First-principles data

- amorphous In-Ga-O with In:Ga = 1:1, O atom (bonded to 3 Ga; 2.81 Å from the defect) at interstitial H (charge -1; as a hydroxyl; nearest metals In at 2.4 Å, Ga at 2.6 Å, In at 2.8 Å, Ga at 3.1 Å and Ga at 3.3 Å): r2SCAN (remark: such values missed their lab check; a learned potential made the glass; metals trap two of the electrons, and in HSE06 such forms are almost never as stable as charge +1) C_Q(¹⁷O) 3.72 MHz, EFG asymmetry parameter η 0.75
- Be at the Σ3 symmetric tilt boundary with (111) boundary plane and [1-10] tilt axis in fcc Cu, one impurity atom per 0.66 nm²: PBEsol (remark: the same calculation in r2SCAN missed its lab check) lowest segregation energy, referenced to a substitutional site in bulk Cu (negative values favour segregation) -0.01 eV
- Al(N(CH3)2)2* + Ti(CH3)Cl3* → Al(N(CH3)2)2Cl* + Ti(CH3)Cl2* on the Al-terminated Al3Ti(110) surface: harmonic transition-state theory on r²SCAN+rVV10//rev-vdW-DF2 (remark: the same calculation in rev-vdW-DF2 missed its lab check on barriers) log10 of the forward rate coefficient in s⁻¹ per surface site at 200 °C, for unit coverages of the reactants 5.0, log10 of the forward rate coefficient in s⁻¹ per surface site at 300 °C, for unit coverages of the reactants 6.3, log10 of the forward rate coefficient in s⁻¹ per surface site at 400 °C, for unit coverages of the reactants 7.3
- a-InGaZnO4 terminated by OH at an areal density of 6.9 nm⁻², band of the In-O stretch of OH bonded to Ga and In (mixed with the Ga-O stretch of OH bonded to Ga and In; one mode per cell) at the reacting site before the step O-H* + O-AlMe2* → (O)2AlMe* + CH4 (earlier: AlMe3 monomer binds at O-H and loses Me as CH4), computational cell 1.2 nm² in area: r²SCAN+rVV10 (remark: not checked against measurements; one small patch, and a learned potential made the glass; noisy force constants; less sure, as it couples to atoms that were held) integrated IR absorption intensity per cell, polarised along the surface normal 1.5 km/mol
- hydroxylated (111)-oriented slab of bixbyite In2O3 with 3.4 bridged OH groups per nm², surface In atom (bonded to 5 O; 1.3 Å below the adsorbate-free surface's top heavy atom) beside the adsorbed product of the step O-H* + ZrCp(NMe2)3 → O-Zr(C5H5)(NMe2)2* + HNMe2, θ = 0.56 nm⁻²: PBEsol ΔSCF on r²SCAN+rVV10 geometries (remark: its lab check passed, but had no case like this; its calibration, in a metal, may not carry over; the product may have lower forms) In 3d5/2 BE (vs. E_vac of the adsorbate-free surface, one-point calibration to experiment) 448.34 eV
- monoclinic zirconium dioxide, Si-F pair (Si_Zr–F_O), charge +1, at a 3-fold site of O, C1 symmetry, atom: the defect's Si, with 5 O as neighbours: PBEsol at r²SCAN's lattice highest local vibrational mode (LVM) frequency with only this atom allowed to move 513 cm⁻¹
- vacant O site near the junction of HfSiO4 with the (001) surface of Si, 7.1 Å into the amorphous HfSiO4 from interface 1, the upper (001) face of Si against HfSiO4, total charge 0, reaction: the O vacancy + H2 → 2 H on its cations: r²SCAN + harmonic transition-state theory (remark: one path at one site in one model; only H's modes are counted; no tunnelling; not checked against measurements) forward-rate isotope ratio, H over D, at T = 125 °C 2.6, forward-rate isotope ratio, H over D, at T = 400 °C 2.2, kH/kD for the reverse reaction at 125 °C 1.8, kH/kD for the reverse reaction at 400 °C 1.6
- O interstitial near the amorphous SiO2/amorphous InGaZnO4 interface, a-InGaZnO4, distance to interface 1: 5.7 Å, bonded neighbors at q = +2: 1 In, 1 O, 1 Zn, at q = -2: 2 Ga, 1 In, 1 Zn: HSE06 (remark: one site in one model; a metastable level; the glass itself may hold the carrier; the defect moves or rebonds away from this site; this method missed its lab check) thermodynamic transition level ε(0/-1) relative to the valence band maximum of amorphous InGaZnO4 2.44 eV, (0/-1) charge transition level below the CBM of amorphous InGaZnO4 0.19 eV, thermodynamic transition level ε(0/-1) relative to the valence band maximum of amorphous SiO2 3.62 eV, (0/-1) charge transition level below the CBM of amorphous SiO2 3.85 eV